DFT results

an O vacancy with added N near the interface of amorphous HfO2 on amorphous In3GaZn2O8, 2.9 Å into the amorphous In3GaZn2O8 from interface 1 by r2SCAN meta-GGA (remark: one site in one model; not checked against measurements) -> binding energy with respect to atomic N (positive = exothermic binding), q = 0 → 0 3.68 eV
Mo (Im-3m), Cu on Mo's site at the 1/2⟨111⟩ edge dislocation, Burgers vector 1/2⟨111⟩, line along ⟨112⟩, glide plane (110), one defect per 7.7 Å of line by DFT (PBEsol) -> nearest-neighbor distance of Cu at the dislocation core 2.45 angstrom, Löwdin charge on Cu at the dislocation core 0.62 e, distance r from the core center, most stable site 0.7 angstrom, excess Voronoi volume of the lowest-energy site, evaluated in the undecorated dislocation core -3.3 %
reaction CHC(C)O* + O* → CC(C)O* + OH* on the Ru(10-15) surface by harmonic transition-state theory on RPBE//rev-vdW-DF2 -> log10 of the forward reaction rate per site in s⁻¹ at unit coverages and 200 °C -3.3, log10 of the forward reaction rate per site in s⁻¹ at unit coverages and 300 °C -0.4, log10 of the forward reaction rate per site in s⁻¹ at unit coverages and 400 °C 1.7, log10 of the reverse rate coefficient in s⁻¹ per surface site at 300 °C, for unit coverages of the reacting species 2.3
fragmentation of an isolated ScH2(OH) molecule into ScH2⁻ and OH upon electron attachment by PBE0-D3(BJ)//ωB97X-D3(BJ) (remark: not checked against measurements) -> thermochemical threshold at 0 K 4.66 eV
180° (010) wall between ferroelectric domains of Pca21 orthorhombic Zr0.875Ce0.125O2, with the tetragonal pattern reversed and the polar layers in register, which is locally Pbca, one random arrangement of 168 sites by PBEsol on r2SCAN+rVV10 geometries (remark: not checked against measurements) -> σ_DW -17 mJ/m², mean barrier for the wall to move one step, held flat (with oxygen crossing the cation plane) 235 mJ/m²
SiBr2I2 adsorbed on Si-terminated t-MoSi2(112) by optB88-vdW//rev-vdW-DF2 (remark: the same calculation in rev-vdW-DF2 missed its lab check; an adsorbate has partly split) -> adsorption energy (negative values indicate binding) -1.95 eV, E_f (vs. HBr(g), SiH4(g), HI(g), H2(g)) -4.85 eV
AlN(10-10) surface terminated by one NH2 per top-layer Al and one H per top-layer N, reaction N-H* + N-AlMe(OiPr)* → (N)2Al(OiPr)* + CH4 (later ligand exchange; following N-H* + AlMe2(OiPr) → N-AlMe(OiPr)* + CH4; the grafted Al is bonded to one N and one NH2 of the surface), 0.93 nm² cell by ωB97M-V//r2SCAN+rVV10 (remark: not checked against measurements; may be largely strain) -> reaction energy ΔE_r to the isolated products 0.62 eV, reaction energy to the adsorbed products, before desorption 0.42 eV, energy cost of desorbing the gaseous product from the surface 0.20 eV
m-ZrO2, selenium-on-oxygen substitution, in its lowest form at each charge by DD-r2SCAN (remark: not checked against measurements) -> lowest eigenvalue of the elastic dipole tensor in charge state +2, with the Fermi level at the VBM (positive for lattice expansion) 12.3 eV, intermediate principal component of the defect elastic dipole in charge state +2, Fermi energy at the valence-band maximum, positive for a defect that expands the host 15.5 eV, maximum principal elastic dipole, charge +2, E_F − E_VBM = 0 (positive for expansion) 17.6 eV
amorphous In-Ga-Zn oxide (In:Ga:Zn = 3:1:1), O atom (bonded to 2 In and 2 Zn; 3.38 Å from the defect) at an O vacancy holding one H (charge -1; as H on metal; the missing O was bonded to 2 In and 1 Zn; nearest metals Ga at 1.1 Å, Zn at 1.8 Å, Zn at 2.0 Å, In at 3.3 Å and Zn at 3.4 Å) by LAK on r2SCAN geometries (remark: such values missed their lab check; a learned potential made the glass; it may ionize in a larger cell; metals trap two of the electrons, and in HSE06 such forms are almost never as stable as charge +1) -> ¹⁷O NMR quadrupolar coupling parameter C_Q 2.38 MHz
surface step Al(C2H5)3F* + RuF4* → Al(C2H5)2F* + Ru(C2H5)F4* on the aluminum-terminated (100) face of RuAl by optB88-vdW//rev-vdW-DF2 (remark: the same calculation in rev-vdW-DF2 missed its lab check; the barrier may be too low, as DFT didn't follow the whole path) -> E_a relative to separately adsorbed reactants 1.21 eV
alpha-quartz SiO2 (#154), boron-sodium pair (B_{Si}–Na_{i}), charge 0, C1 symmetry, local vibrational mode: the 2nd highest of 3, in a phonon gap by PBEsol at r2SCAN's lattice (remark: its lab check passed, but had no case like this) -> harmonic vibrational wavenumber 943 1/cm
gas-phase reaction VOI3 → VOI2 + I by a collision-limit estimate on ωB97M(2)//PBE0-D3(BJ) (remark: not checked against measurements) -> upper-limit estimate of log10(k_∞ / s⁻¹) at T = 200 °C -9.5, upper-limit estimate of log10(k_∞ / s⁻¹) at T = 300 °C -4.8, upper-limit estimate of log10(k_∞ / s⁻¹) at T = 400 °C -1.6
thermally activated (plasma-free) ALD of Al3Sc on Al3Sc(111) exposing both Al and Sc, exposures in the order ScBr3, AlCl3, H2, doses: 10 Pa for 2 s then 100 Pa for 10 s then 100 Pa for 10 s, with 5 s purges by a mean-field microkinetic model on RPBE//rev-vdW-DF2 (worse than guessing on published processes) (remark: this model missed its lab check; saturation is unsure, as dense layers rebuild the surface; no growth of Al3Sc; that may be false, as this functional puts deposition too far uphill) -> net growth per cycle (GPC) of Al at 200 °C -0.18 atoms/nm², net growth per cycle (GPC) of Sc at 200 °C -0.060 atoms/nm²
2×1-reconstructed Si(001), otherwise H-terminated, reaction Si2H5* + H* → SiH2* + SiH4(g) (elimination from an adsorbed fragment; the group's SiH3 leaves with the other site's H) at neighbouring atoms of two dimers in one row (Ge-Si2H5 and Ge-H), 2.36 nm² cell by rev-vdW-DF2//r2SCAN+rVV10 (remark: not checked against measurements) -> barrier height 2.19 eV, reverse barrier from the adsorbed products 1.50 eV
the reaction RuCp2* → Ru(Cp)* + (Cp)* on Ru/Si-terminated CsCl-type RuSi(110) by rev-vdW-DF2 (remark: the saddle is mainly another motion than the bond's breaking) -> length of the breaking Ru-C bond in the transition state 2.31 angstrom, imaginary frequency of the transition state (magnitude, rigid slab) 122 1/cm, net QTAIM charge on the adsorbate in the transition state 0.10 e, ZPE correction to the forward barrier -0.13 eV
β-Si3N4(0001) substrate with reactive-site densities of 6.0 NH2/nm² and 6.0 NH/nm², reaction N-H* + SiI4 → N-SiI3* + HI (first ligand exchange), 1.50 nm² cell by r2SCAN+rVV10 -> length of the newly formed Si-N bond in the product 1.67 angstrom